Calculated properties

| Compound | Space group | System | Functional | Result |
|---|---|---|---|---|
| Al2Ge2O7(010) surface | P21/c, #14 | 9.6 Å thick film | TASK | calculated minimum direct band gap 4.984 eV |
| CsMg4Bi3 | P4/mmm, #123 | Zn_Mg, 1/16 substitution | AM05 | calculated widest DOS gap near the Fermi level E_F 0.578 eV; calculated HOMO-LUMO energy gap ΔE_HL 0.578 eV |